Calculated properties

Q: What does OFR2 give for Fe substituting for Ni in YbNi4Cd [F-43m] (1 in 16) (remark: 4f moments left out)?
A: The spin polarisation near the Fermi level is -17.46 % and the largest spin moment on one atom is 2.732 μB.

Q: What does r2SCAN+rVV10 give for the (1 0 0) NiCo3Mn4 surface [I4/mmm] (6.0 Å thick) (remark: doubtful)?
A: The spin polarisation near the Fermi level is -10.96 %.

Q: What does r²SCAN give for Cr substituting for V in MgV2O4 [I41/amd] (1 in 8) (remark: doubtful)?
A: The spin polarisation near the Fermi level is -17.73 %.

Task: estimate the r²SCAN result for the neutral C vacancy in Ga2Fe2YC [P4/mmm] (24-atom simulation cell).
Answer: spin polarisation near the Fermi level 1.58 % and largest spin moment on one atom 2.443 μB

Q: What does r²SCAN give for a Cr dopant on a Fe site (next to 8 Fe) in Fe3Ge [Fm-3m] (sublattice concentration 1/24) (remark: doubtful: two programs disagree under PBEsol)?
A: The spin polarisation near the Fermi level is -47.01 % and the net spin moment of the cell is 55.1 μB.

Q: What does SCAN+rVV10 give for Ni5Pt6Si [C2/m]?
A: The spin polarisation near the Fermi level is -45.73 % and the largest spin moment on one atom is 1.181 μB.

Q: What does GGA-PBEsol give for the (1 1 0) Heusler AlRh2Mn surface (4.2 Å thick) (remark: doubtful)?
A: The spin polarisation near the Fermi level is 37.16 %.

Q: What does r²SCAN give for a vanadium dopant on a Mn site (next to 12 Mn) in FeMn7 [Fm-3m] (sublattice concentration 1/28) (remark: doubtful: the cells may be in different spin or electronic states, so their differences needn't come from the stated change)?
A: The spin polarisation near the Fermi level is 10.35 %, the net spin moment of the cell is 1.948 μB and the largest spin moment on one atom is 2.499 μB.

Q: What does r2SCAN+D3(BJ)-ATM give for a vanadium dopant on a Ta site (site 2 of 2) in 4Hb-TaSe2 [P63/mmc] (x_V = 25%) (remark: doubtful)?
A: The spin polarisation near the Fermi level is 19.27 % and the net spin moment of the cell is 0.378 μB.

Task: estimate the GGA-PBEsol result for Pb substituting for As (next to 1 As, 2 Co and 1 Fe) in FeCoAs4 [P2/m] (1 in 16).
Answer: spin polarisation near the Fermi level 4.50 %, net spin moment of the cell 0.695 μB and largest spin moment on one atom 0.173 μB

Task: estimate the r²SCAN result for a W dopant on a vanadium site (site 1 of 2) in V2TaTiO6 [R3] (sublattice concentration 1/8).
Answer: spin polarisation near the Fermi level -27.51 %, net spin moment of the cell 19 μB and largest spin moment on one atom 2.162 μB

Task: estimate the r²SCAN result for the neutral F vacancy in OsCdF6 [R-3] (32-atom simulation cell).
Answer: spin polarisation near the Fermi level -99.77 % and net spin moment of the cell 9 μB